Crystal & Case & Method & Remark & ¹⁷O C_Q [MHz] \\
\hline
InGaZnO$_{4}$ (amorphous, low density, 4.75 g/cm³) & O atom (bonded to 2 In, 1 Ga and 1 Zn; 3.80 Å from the defect) at interstitial H (charge +1; as a hydroxyl; nearest metals Zn at 2.5 Å, In at 2.6 Å, Ga at 2.6 Å, Zn at 2.6 Å and Zn at 2.8 Å) & LAK on r2SCAN geometries & such values missed their lab check; a learned potential made the glass; includes a lasting rearrangement of the glass & 1.14 \\